According to r2SCAN, LiBaVO4 (space group Cc) has a calculated band-gap energy of 4.37 eV.
According to r2SCAN, MgCdGeSe4 (space group No. 62) has a formation enthalpy of -0.76 eV atom⁻¹.
According to r2SCAN, Mn13ZnSi21P (space group No. 5) has a formation enthalpy of -0.21 eV atom⁻¹.
At the PBEsol level, Th2Zn (space group No. 140) shows a temperature coefficient of resistivity (TCR) due to electron-phonon scattering at 300 K of 0.34 % per K.
According to r2SCAN+rVV10, WO2F2·H2O (space group No. 31) has an average volume per atom of 12.4 Å³/atom.
According to r2SCAN, ScSbF6 (space group No. 148) has a magnetization M of 0.00 μ_B/atom.
At the r2SCAN level, NbRuB3 (space group No. 63) shows a formation enthalpy of -0.60 eV atom⁻¹.
According to r2SCAN, HfTiO4 (space group No. 119) has an average volume per atom of 12.7 Å³/atom.